We ran r2SCAN meta-GGA on cubic FeCr$_2$V (space group No. 216) and found that its interband ε2 (3 eV) is 18 and its interband ε2 (5 eV) is 11.
When SrGaO(BO3) (space group Pbam) is calculated with r2SCAN shifted to the HSE06 gap, the refractive index at 589 nm (along a) is 1.61, the refractive index at 589 nm (along b) is 1.62 and the refractive index at 589 nm (along c) is 1.65.
When monoclinic Ti$_2$HgCaO$_6$ (space group No. 15) is calculated with r2SCAN meta-GGA, the formation energy is -2.75 eV per atom.
When cubic NiCoMnSi (space group No. 216) is calculated with r2SCAN meta-GGA, the states at the Fermi level is 0.34 per eV per atom.
We ran r2SCAN meta-GGA on AgCrTeO6 (space group Cc) and found that its gap slope with pressure is 15.4 meV/GPa, its theoretical gap slope with log volume is -1.39 eV, its theoretical least direct gap slope with log volume is -1.08 eV, its log moment slope with log volume is -0.26 and its hydrostatic bulk modulus is 90.3 GPa.
We ran r2SCAN meta-GGA on triclinic SrP$_2$O$_6$ (space group No. 2) and found that its nearest neighbours (P–O) is 1.47 Å and its nearest neighbours (Sr–O) is 2.37 Å.
We ran r2SCAN meta-GGA on MgTiAuIn (space group P4mm) and found that its field gradient Vzz (Mg) is 0.31 ×10²¹ V/m², its field gradient's asymmetry (Mg) is 0.17, its quadrupole coupling size (Mg) is 1.49 MHz, its highest NQR line (Mg) is 0.443 MHz, its field gradient Vzz (Ti) is 1.35 ×10²¹ V/m² and its field gradient's asymmetry (Ti) is 0.11.
We ran r2SCAN meta-GGA on α-AgF2 (space group Pbca) and found that its nearest neighbours (Ag–F) is 2.09 Å.
We ran r2SCAN+rVV10 on hexagonal Bi$_5$TiLa$_3$ (space group No. 193) and found that its formation energy is -0.97 eV per atom.
When hexagonal Pb3NiTm5 (space group No. 193) is calculated with r2SCAN meta-GGA, the permittivity at 633 nm (ε1) is 2.3 and the permittivity at 633 nm (ε2) is 18.
When hexagonal Al$_3$IrCa$_3$Si$_2$ (space group No. 189) is calculated with r2SCAN meta-GGA, the elastic constant (C11) is 121 GPa, the elastic constant (C12) is 49.9 GPa, the elastic constant (C13) is 55.5 GPa, the elastic constant (C33) is 162 GPa and the elastic constant (C44) is 70.9 GPa.
We ran r2SCAN meta-GGA on Heusler Pd$_2$MgSb and found that its unscreened plasma energy of free electrons is 5.83 eV, its lowest plasmon is 15.87 eV, its sunlight absorbed by an opaque piece is 43 %, its daylight through a 10 nm film is 27 % and its mean interband ε2 from 800 to 2500 nm is 14.
When Li4Co3Ti3Sn2O16 (space group Cm) is calculated with r2SCAN+U, the nearest neighbours (Li–O) is 1.78 Å, the nearest neighbours (Co–O) is 1.93 Å, the nearest neighbours (Ti–O) is 1.93 Å and the nearest neighbours (Sn–O) is 2.01 Å.
When monoclinic AgSr$_8$N$_2$ (space group No. 12) is calculated with r2SCAN+rVV10, the mean Bader basin volume (Sr) is 45.0 Å³, the mean Bader basin volume (Ag) is 60.2 Å³ and the mean Bader basin volume (N) is 29.7 Å³.
When rhombohedral Mg$_3$Na$_2$Cl$_8$ (space group No. 166) is calculated with r2SCAN meta-GGA, the formation energy is -2.15 eV per atom.
When orthorhombic CrAlRbF$_6$ (space group No. 74) is calculated with r2SCAN+U shifted to the HSE06 gap, the refractive index at 589 nm (along a) is 1.44, the refractive index at 589 nm (along b) is 1.42 and the refractive index at 589 nm (along c) is 1.42.
When Sr2CaPt2 (space group P4/mbm) is calculated with r2SCAN meta-GGA, the resistivity times mean free path along worst axis is 84.0 ×10⁻¹⁶ Ω m².
We ran r2SCAN+rVV10 on tetragonal YbCaRb$_2$Sb$_2$ (space group No. 115) and found that its electron density of states mass is 1.3 m_e, its effective density of conduction states at 300 K is 3.9e+19 per cm³, its distance to the next conduction band is 0.00 eV and its distance to the next valence band is 0.00 eV.
When CaZr4Se8 (space group R-3m) is calculated with r2SCAN+rVV10, the width of hyperbolic range is 0.58 eV and the mean interband ε2 from 800 to 2500 nm is 0.55.
When orthorhombic IrNb$_{14}$Ta (space group No. 65) is calculated with r2SCAN meta-GGA, the formation energy is -0.11 eV per atom.
When tetragonal InPd$_2$Tb$_2$ (space group No. 127) is calculated with r2SCAN meta-GGA, the bulk modulus is 93 GPa.
We ran r2SCAN meta-GGA on trigonal SrBa$_3$P$_2$N$_6$ (space group No. 164) and found that its electron density of states mass is 0.51 m_e, its effective density of conduction states at 300 K is 9e+18 per cm³, its distance to the next conduction band is 1.58 eV, its hole mass is 1.0 m_e, its hole density of states mass is 1.6 m_e and its effective density of valence states at 300 K is 4.9e+19 per cm³.
When paracelsian-type Ga$_2$SrSi$_2$O$_8$ is calculated with r2SCAN meta-GGA, the hole mass (at 6° from c) is 5.2 m_e, the hole mass (along b) is 22 m_e and the hole mass (at 6° from the normal to the bc plane) is 39 m_e.
We ran HSE06 hybrid DFT on monoclinic NbTiO$_4$ (space group No. 8) and found that its theoretical least direct gap is 0.85 eV.